- Si in place of Hf at the 180° domain wall on (100) in polar orthorhombic (Pca21) HfO2, with the tetragonal pattern kept and the polar layers in register, charge 0, defect at (0.5, 0, 0.5) of the non-polar parent's cell, one defect per 51 Å² of wall, wall moving with oxygen staying in its cation tetrahedron: PBEsol on r²SCAN+rVV10 geometries (remark: not checked against measurements; depends on the cell's width) Eb of the pristine domain wall (same wall area) 0.321 eV
- Al in place of Hf paired with a vacancy of O at the 180° domain wall on (100) in polar orthorhombic (Pca21) Hf0.5Zr0.5O2, with the tetragonal pattern kept and the polar layers in register, cations ordered in planes that alternate along c, charge +1, defect at (0, 0, 0) and (0.25, -0.25, -0.25) of the non-polar parent's cell, 3-fold O site, one defect per 51 Å² of wall, wall moving with oxygen staying in its cation tetrahedron: PBEsol on r²SCAN+rVV10 geometries (remark: not checked against measurements; depends on the cell's width) Eb of the pristine domain wall (same wall area) 0.294 eV
- hydrogen substituted on the oxygen site at the 180° domain wall on (010) in ferroelectric Pca2_1 HfO2, tetragonal mode preserved across the wall, polar layers in registry, charge state +1, defect at (0.25, 0.25, 0.25) in the nonpolar parent cell, 4-fold coordinated O site, one defect per 53 Å² of wall, wall motion with O remaining inside its cation tetrahedron: LDA on r²SCAN+rVV10 geometries (remark: not checked against measurements) Eb of the pristine domain wall (same wall area) 0.191 eV